Computed values

Task: estimate the r²SCAN result for a Ga atom (bonded to 4 O; 3.96 Å from the defect) at an O vacancy holding two H (charge +2; as one H on metal and a hydroxyl; the missing O was bonded to 2 Ga and 1 Zn; nearest metals Ga at 2.0 Å, Zn at 2.1 Å, Ga at 2.5 Å, Ga at 3.1 Å and In at 3.4 Å) in InGaZnO4 (amorphous) (remark: such values missed their lab check; a learned potential made the glass; the sign means little, as η is near 1).
Answer: C_Q(⁷¹Ga) 7.1 MHz and electric-field-gradient (EFG) asymmetry η 1

Q: What does HSE06 on r2SCAN geometries give for a Ga atom (bonded to 5 O; 3.58 Å from the defect) at an O vacancy holding one H (charge -1; as H on metal; the missing O was bonded to 3 Ga; nearest metals Ga at 1.3 Å, Ga at 1.6 Å, Ga at 2.6 Å, Ga at 3.5 Å and Ga at 3.5 Å) in Ga2O3 (amorphous) (remark: such values missed their lab check; a learned potential made the glass; metals trap two of the electrons, and in HSE06 such forms are almost never as stable as charge +1)?
A: The C_Q(⁷¹Ga) is -11.6 MHz.